{"formula": "ordered In0.25Al0.75P", "sg": "No. 38", "case": "biaxially strained by +2% in the (100) plane, cell otherwise fixed", "xc": "WC", "strain energy [meV/atom]": 10.03, "half-trace of the in-plane stress tensor (compression negative) [GPa]": 3.503}
{"formula": "C6H2F4O2", "sg": "No. 14", "case": "at 1.5 GPa", "xc": "r2SCAN+rVV10", "me* [m_e]": 0.59}
{"formula": "RhCo3Ru", "sg": "No. 160", "xc": "DFT-PBEsol", "mean atomic volume [Å³/atom]": 11.8}
{"formula": "InCuAg2S4", "sg": "No. 42", "xc": "PET-OMat-S (machine-learned potential)", "mean atomic volume [Å³/atom]": 22.5}
{"formula": "In2Co2Y3La", "sg": "No. 8", "case": "biaxially strained by +2% in the (001) plane, cell otherwise fixed", "xc": "DFT (r2SCAN)", "density of electronic states g(E) within roughly 0.2 eV on either side of the Fermi level [states/eV per atom]": 0.616, "strain energy [meV/atom]": 7.870, "half-trace of the in-plane stress tensor (compression negative) [GPa]": 2.552}
{"formula": "SnSiO3", "sg": "No. 160", "xc": "hybrid DFT (HSE06)", "mean atomic volume [Å³/atom]": 10.0}
{"formula": "Ga2InAlPSb3", "sg": "No. 1", "case": "P1-type order, 50% pairs of dissimilar atoms", "xc": "DFT (r2SCAN)", "mean atomic volume [Å³/atom]": 28.2}
{"formula": "GdCoPb5", "sg": "P4/mmm", "case": "+1% biaxial strain in the (001) plane", "xc": "hybrid DFT (HSE06)", "density of electronic states g(E) within roughly 0.2 eV on either side of the Fermi level [states/eV per atom]": 0.475, "DOS spin polarization near EF [%]": -10.01, "largest on-site spin moment [Bohr magnetons]": 7.203, "strain energy [meV/atom]": 1.215, "half-trace of the in-plane stress tensor (compression negative) [GPa]": 0.451}
{"formula": "B3AlNP3", "sg": "Amm2", "xc": "DFT-PBEsol", "remark": "doubtful: the gap is so narrow that the bands may be inverted", "me* [m_e]": 0.34}
{"formula": "CoRb2F4", "sg": "No. 139", "case": "non-spin-polarized", "xc": "DFT-PBEsol", "unit-cell parameter a [Å]": 4.049, "c [Å]": 13.42, "ρ [g/cm³]": 4.618, "mean nearest-neighbour distance [Å]": 2.205, "experimental value": "CoRb2F4 (K2NiF4 type, I4/mmm): a = 4.135, c = 13.67 Å"}
{"formula": "alpha-Ti", "sg": "P63/mmc", "case": "+1% biaxial strain in the (11-20) plane, other dimensions held", "xc": "LAK", "calculated energy gap [eV]": 0.00, "experimental value": "unstrained Ti (P63/mmc): band gap 0 eV (a metal, no gap)"}
{"formula": "Cu7Pt5", "sg": "No. 65", "xc": "DFT (r2SCAN)", "density of electronic states g(E) within roughly 0.4 eV on either side of the Fermi level [states/eV per atom]": 0.597, "Voigt–Reuss–Hill shear modulus [GPa]": 54.12, "E_VRH [GPa]": 149.1, "Poisson's ratio (Voigt–Reuss–Hill average)": 0.378, "polycrystalline longitudinal sound velocity [km/s]": 4.316, "polycrystalline transverse sound velocity [km/s]": 1.913}
{"formula": "AuCa2O2Cl", "sg": "No. 166", "case": "+1% (0001) biaxial strain", "xc": "MACE-MPA-0+D3(BJ) (machine-learned potential)", "mean atomic volume [Å³/atom]": 19.1}
{"formula": "AgRb5O2Se", "sg": "No. 123", "case": "with the lattice vectors of Rb5AgO2Te", "xc": "evGW@r2SCAN", "calculated energy gap [eV]": 3.34}
{"formula": "L12 Ni3Pt", "sg": "No. 221", "case": "+1.5% [110] uniaxial strain", "xc": "optPBE-vdW", "mean atomic volume [Å³/atom]": 12.4}
{"formula": "Rh2CrZr", "sg": "No. 47", "xc": "PBEsol+SOC", "net spin moment [μB/atom]": 0.00}
{"formula": "Co3BSn", "sg": "No. 221", "case": "sheared by +2.25% between the [001] and [110] axes", "xc": "DFT-PBEsol", "calculated energy gap [eV]": 0.00}
{"formula": "BaMnSb", "sg": "P4/nmm", "xc": "DFT-PBEsol", "remark": "not the ground state", "net spin moment [μB/atom]": 1.31}
{"formula": "Ni2TiHfSi2", "sg": "No. 160", "case": "biaxially strained by -1.5% in the (0001) plane, cell otherwise fixed", "xc": "DFT (r2SCAN)", "hole conductivity effective mass (directional harmonic mean) [m_e]": 0.820, "half-trace of the in-plane stress tensor (compression negative) [GPa]": -6.496}
{"formula": "PtSmGe", "sg": "No. 63", "xc": "PET-OMat-S (machine-learned potential)", "heat of formation [eV per atom]": -1.05}
{"formula": "HfMo3N2", "sg": "P4mm", "xc": "hybrid DFT (HSE06)", "single-crystal elastic constant C33 [GPa]": 527.9, "single-crystal elastic constant C44 [GPa]": 127.4, "Poisson's ratio (Voigt–Reuss–Hill average)": 0.274, "polycrystalline longitudinal sound velocity [km/s]": 6.819, "polycrystalline transverse sound velocity [km/s]": 3.805, "Debye temperature from elastic wave velocities [K]": 545.7}
{"formula": "Mn3SnSTe3", "sg": "No. 156", "xc": "hybrid DFT (HSE06)", "net spin moment [μB/atom]": 1.88}
{"formula": "barium rhodate", "sg": "No. 194", "xc": "MACE-MPA-0 (machine-learned potential)", "mean atomic volume [Å³/atom]": 15.0}
{"formula": "PdBa2S", "sg": "No. 166", "xc": "rMS-RPBEl", "me* [m_e]": 0.34}